Calculated properties

compound; symmetry; system; method; remark; result
Ru₂CuAl; P4/mmm, #123; -; WC; -; "average DOS within approximately ±0.2 eV of the Fermi level 0.835 states/eV per atom; average vF 3.799 10⁵ m/s"
PoO₂; Fm3̄m, #225; +2% (001) biaxial strain; SOGGA; -; "strain energy per atom 11.89 meV/atom; direction-averaged in-plane stress σip (positive for tension) 7.279 GPa"
Ag₂HgSnS₄; I4̄2m, #121; -; GGA-PBEsol; without LO-TO splitting; highest-frequency Γ mode without LO–TO splitting 326 cm^-1
BeMg₂Zn₂Te₅; R3m, #160; ε_[11̄00] = +1.2%, uniaxial; r2SCAN meta-GGA; -; "strain energy per atom 0.730 meV/atom; σ_uniaxial (tensile > 0) 0.663 GPa"
Cu₂CdTiSTe₃; Cm, #8; -; DFT-LDA; -; calculated energy gap 0.16 eV
Sr₂InO₄; I4/mmm, #139; -; r2SCAN meta-GGA; -; average DOS within approximately ±0.2 eV of the Fermi level 0.944 states/eV per atom
Ta₅Pt; Cmmm, #65; -; EAM (force field); -; incompressibility 187 GPa
W₃MoSi₈; P4/mmm, #123; -; GGA-PBEsol; -; "average DOS within approximately ±0.4 eV of the Fermi level 0.114 states/eV per atom; shear modulus (VRH average) 195.8 GPa; VRH Young's modulus 457.3 GPa; single-crystal elastic constant C11 430.5 GPa; single-crystal elastic constant C12 130.5 GPa; single-crystal elastic constant C13 99.28 GPa"